The reaction O-H* + B(OMe)3 → O-B(OMe)2* + MeOH (first ligand exchange) on α-cristobalite SiO2(101) slab with 4.9 single Si–OH groups per square nanometer of surface (1.63 nm² cell) was studied in HSE06-D3(BJ)//r2SCAN+rVV10, where its calculated gap of the thin slab with its surface states (before the step) equals 7.75 eV, its highest occupied level of the slab (before the step, relative to vacuum) equals -9.19 eV, its lowest unoccupied level of the slab (before the step, relative to vacuum) equals -1.44 eV, its calculated gap of the thin slab with its surface states (at the transition state) equals 6.56 eV, its calculated gap of the thin slab with its surface states (after the step, with any gaseous product gone) equals 7.15 eV and its highest occupied level of the slab (after the step, with any gaseous product gone, relative to vacuum) equals -8.24 eV.